Simulation summary

According to DD-r2SCANH with spin-orbit coupling, scheelite LuVO4 has a DD-r2SCANH minimum direct gap minus fundamental gap of 0.00 eV.

According to DD-r2SCANH with spin-orbit coupling, Sr2H2IBr (No. 99) has a DD-r2SCANH minimum direct gap minus fundamental gap of 0.02 eV.

At the DD-r2SCANH with spin-orbit coupling level, Cs2PdBr4 (P4/mmm) shows a DD-r2SCANH minimum direct gap minus fundamental gap of 0.04 eV.

At the DD-r2SCANH with spin-orbit coupling level, AuScO2 (R-3m) shows a DD-r2SCANH minimum direct gap minus fundamental gap of 0.00 eV.

According to DD-r2SCANH with spin-orbit coupling, Li3NbO4 (No. 5) has a DD-r2SCANH minimum direct gap minus fundamental gap of 0.00 eV.

At the DD-r2SCANH with spin-orbit coupling level, rh-In2O3 shows a DD-r2SCANH minimum direct gap minus fundamental gap of 0.00 eV.

At the DD-r2SCANH with spin-orbit coupling level, Sr3Sc2O5I2 (Cmmm) shows a DD-r2SCANH minimum direct gap minus fundamental gap of 0.00 eV.

According to DD-r2SCANH with spin-orbit coupling, Zn2PCl (Pna21) has a DD-r2SCANH minimum direct gap minus fundamental gap of 0.04 eV.

According to DD-r2SCANH, BeTiO3 (No. 38) has a DD-r2SCANH minimum direct gap minus fundamental gap of 0.00 eV.

At the DD-r2SCANH with spin-orbit coupling level, RbAg2PS4 (I-42m) shows a DD-r2SCANH minimum direct gap minus fundamental gap of 0.41 eV.

According to DD-r2SCANH with spin-orbit coupling, CsCuTe (No. 194) has a DD-r2SCANH minimum direct gap minus fundamental gap of 0.14 eV.

At the DD-r2SCANH with spin-orbit coupling level, Li2PdCl6 (No. 162) shows a DD-r2SCANH minimum direct gap minus fundamental gap of 0.12 eV.

At the DD-r2SCANH with spin-orbit coupling level, orthorhombic RbCaF3 shows a DD-r2SCANH minimum direct gap minus fundamental gap of 0.00 eV.

At the DD-r2SCANH with spin-orbit coupling level, chalcopyrite ZnGeAs2 (No. 122) shows a DD-r2SCANH minimum direct gap minus fundamental gap of 0.00 eV.

At the DD-r2SCANH with spin-orbit coupling level, BaPbBr2F2 (No. 99) shows a DD-r2SCANH minimum direct gap minus fundamental gap of 0.10 eV.

At the DD-r2SCANH with spin-orbit coupling level, CsInF4 (No. 123) shows a DD-r2SCANH minimum direct gap minus fundamental gap of 0.85 eV.

According to DD-r2SCANH with spin-orbit coupling, Sr2OI2 (Ibam) has a DD-r2SCANH minimum direct gap minus fundamental gap of 0.25 eV.

According to DD-r2SCANH, TiPN3 (Cc) has a DD-r2SCANH minimum direct gap minus fundamental gap of 0.04 eV.

At the DD-r2SCANH with spin-orbit coupling level, Cs2NaBiBr6 (I4/m) shows a DD-r2SCANH minimum direct gap minus fundamental gap of 0.30 eV.

At the DD-r2SCANH with spin-orbit coupling level, Ba2InTaO6 (Fm-3m) shows a DD-r2SCANH minimum direct gap minus fundamental gap of 0.00 eV.

According to DD-r2SCANH, AlSiP3 (No. 62) has a DD-r2SCANH minimum direct gap minus fundamental gap of 1.02 eV.

According to DD-r2SCANH with spin-orbit coupling, LiNbMoO6 (R3) has a DD-r2SCANH minimum direct gap minus fundamental gap of 0.05 eV.

According to DD-r2SCANH with spin-orbit coupling, Be2SbI (I-42d) has a DD-r2SCANH minimum direct gap minus fundamental gap of 0.11 eV.

According to DD-r2SCANH with spin-orbit coupling, RaSn(BO3)2 (No. 148) has a DD-r2SCANH minimum direct gap minus fundamental gap of 0.17 eV.

According to DD-r2SCANH with spin-orbit coupling, Tl5Se2I (No. 140) has a DD-r2SCANH minimum direct gap minus fundamental gap of 0.00 eV.

At the DD-r2SCANH with spin-orbit coupling level, Lu2In4O9 (No. 165) shows a DD-r2SCANH minimum direct gap minus fundamental gap of 0.00 eV.

According to DD-r2SCANH with spin-orbit coupling, Ag3AuS2 (No. 214) has a DD-r2SCANH minimum direct gap minus fundamental gap of 0.00 eV.

According to DD-r2SCANH with spin-orbit coupling, SrMg2P2 (No. 164) has a DD-r2SCANH minimum direct gap minus fundamental gap of 0.88 eV.

At the DD-r2SCANH with spin-orbit coupling level, CsK4LiSb2 (No. 194) shows a DD-r2SCANH minimum direct gap minus fundamental gap of 0.00 eV.

At the DD-r2SCANH with spin-orbit coupling level, Tl2IBr (R-3m) shows a DD-r2SCANH minimum direct gap minus fundamental gap of 0.00 eV.

According to DD-r2SCANH with spin-orbit coupling, CaCdSi2O6 (No. 15) has a DD-r2SCANH minimum direct gap minus fundamental gap of 0.27 eV.

At the DD-r2SCANH level, antifluorite Mg2Si shows a DD-r2SCANH minimum direct gap minus fundamental gap of 2.12 eV.